rev-vdW-DF2 run on HCOOH* dissociation to HCOO* + H* on CH₂CHCH₂/Mo(110) with 2.7 CH₂CHCH₂ species/nm², surface cell area 1.12 nm² (remark: further bonds break past the saddle) finished: magnitude of the transition state's imaginary frequency (rigid slab) = 1304 cm-1, net Bader charge on the adsorbate in the transition state = -1.31 e, zero-point correction to the forward barrier = -0.18 eV
rev-vdW-DF2//r²SCAN+rVV10 run on amorphous SiO₂ with a free OH coverage of 1.4 per nm², reaction Si(hfac)* + Hhfac(g) → Si(hfac)2* + H* (on O) at a top Si atom (originally bonded to 4 O), 1.45 nm² surface cell (remark: not checked against measurements; a state may be metastable; another Si also takes a fifth neighbour, which the equation doesn't show; crowded by its periodic images; one patch of a glass that a learned potential made; the site is in a strained three-membered ring; the surface is metastable, as it has a lower form) finished: reaction energy of the ligand's uptake = -0.93 eV
PBEsol ΔSCF on r²SCAN+rVV10 geometries run on a-InGaZnO₄ functionalized with OH at 6.9 groups/nm², C atom (bonded to N and 3 C; C-N 1.52 Å, C-C 1.53 Å) of intact adsorbed SiH2(NHtBu)2, adsorbate coverage of 0.43 per nm² (remark: its lab check passed, but had no case like this; one small patch, and a learned potential made the glass; the surface is metastable, as it has a lower form; a bond of the surface opens) finished: core-level C 1s binding energy (from the vacuum level of the adsorbate-free surface, calibrated to one measured line) = 291.01 eV
harmonic transition-state theory on RPBE//rev-vdW-DF2 run on reaction Ni(tmeda)Cl2* → NiCl2* + tmeda* on Ni/Si-terminated NiSi(111) precovered with 5.2 Cl per nm², 1.54 nm² cell, tmeda: tetramethylethylenediamine (remark: the layer rearranges into a higher form than its reference, and a lower one may exist; the search may have missed a lower arrangement of the layer; the path may rise further; any barrier to entering the layer is left out; only an estimate, as no saddle converged; may be too fast, as any rise to the separated fragments isn't counted; may be bound too weakly, as this method favours another spin) finished: log10 of the reaction probability per collision from the gas (300 °C, if the layer doesn't block it) = -19.9
PBEsol on HSE06 geometries run on HfZrO4 [Pc], C on O's site next to W on Hf's site, polar orthorhombic phase, Hf and Zr in alternate (001) planes, charge -1, spin 1/2, on the O site with 1 Hf and 2 Zr at a mean 2.11 Å, about C1 symmetry, nucleus: Zr with 6 O at 2.10 to 2.28 Å and 1 C at 2.15 Å, 3.53 Å from the atom with the most spin (remark: hardly checked against measurements for such a metal; the isotropic part lacks core polarization) finished: axial ⁹¹Zr hyperfine coupling b (A∥ = a + 2b) = 0.61 MHz
harmonic transition-state theory on optB88-vdW//rev-vdW-DF2 run on SiH₃Cl* → SiH₃* + Cl* on the Si-terminated Mo₃Si(110) surface with 3.7 N(CH₃)₂/nm² preadsorbed, surface cell area 1.35 nm² (remark: the same calculation in rev-vdW-DF2 missed its lab check on clean surfaces' barriers; an adsorbed state may be short-lived; the layer rearranges into a higher form than its reference, and a lower one may exist; the search may have missed a lower arrangement of the layer) finished: log10 of the forward rate constant in s⁻¹ (200 °C) = 7.9, log10 of the forward rate constant in s⁻¹ (300 °C) = 8.8, log10 of the forward rate constant in s⁻¹ (400 °C) = 9.4
r2SCAN run on 3C polytype of SiC (F-43m) with zinc substituting for 3.12% of the silicon at a dopant density of 1.5×10²¹ cm⁻³, periodically repeated neutral dopants, lattice constants fixed at the undoped r2SCAN values, no SOC (remark: not checked against measurements; its carriers are neither clearly free nor bound; the valence band edge is ill-defined) finished: shift on doping of the lowest level into which the valence band edge splits (minority spin) = -0.262 eV, spectral weight of the lowest level into which the valence band edge splits (minority spin) = 57 %, shift on doping of the second-lowest level into which the valence band edge splits (minority spin) = 0.596 eV, spectral weight of the second-lowest level into which the valence band edge splits (minority spin) = 40 %
HSE06 on r²SCAN+rVV10 geometries run on tetragonal (P42/nmc) Hf0.5Zr0.5O2 with Ba on 3.12% of the cation sites and compensating vacancies on 1.56% of the O sites, clamped to the polar phase's (001) plane at -3% biaxial strain, in its own lowest orientation, one quasi-random Zr16Hf15BaO63 cell (remark: not checked against measurements; the tetragonal cell is distorted, and is tetragonal only on average) finished: calculated band gap (counting any defect levels) = 5.6 eV
HSE06 on r²SCAN geometries run on amorphous In-Zn oxide (In:Zn = 1:3), O atom (bonded to 4 Zn; 3.18 Å from the defect) at an O vacancy with one H 3.9 Å away (charge -1; as H on metal; the missing O was bonded to 1 In and 3 Zn; the metals nearest to the vacant site are Zn at 1.5 Å, Zn at 1.7 Å, Zn at 1.8 Å, Zn at 2.6 Å and Zn at 2.9 Å) (remark: such values missed their lab check; a learned potential made the glass; metals trap two of the electrons, and in HSE06 such forms are almost never as stable as charge +1) finished: quadrupole coupling C_Q of ¹⁷O = 2.07 MHz
ωB97X-D3(BJ) run on product complex of the gas-phase protolysis Nb((CH3)3CN)(N(CH3)2)3 + H2O2 → Nb((CH3)3CN)(N(CH3)2)2(OOH) + HN(CH3)2, singlet spin state finished: H-N distance (bond that the reaction forms) = 1.02 Å, H-N Mayer bond order (bond that the reaction forms) = 0.95
LAK on r²SCAN geometries run on amorphous In-Ga-Zn-O (In:Ga:Zn = 1:1:2), O atom (bonded to 1 Ga and 2 Zn; 3.20 Å from the defect) at an O vacancy holding one H (charge +1; as H on metal; the missing O was bonded to 1 Ga and 2 Zn; nearest metals Ga at 1.9 Å, Zn at 1.9 Å, Zn at 2.5 Å, Ga at 3.3 Å and Zn at 3.4 Å) (remark: such values missed their lab check; a learned potential made the glass) finished: quadrupole coupling C_Q of ¹⁷O = 4.27 MHz
PBEsol on HSE06 geometries run on monoclinic hafnia, Lu_Hf–Al_Hf complex, charge -1, spin 1/2, about C1 symmetry, nucleus: Hf with 7 O at 2.02 to 2.30 Å, 2.14 Å from the atom with the most spin (remark: this charge is never the stable one) finished: net spin on the atom (in its Voronoi cell) = -0.011 electrons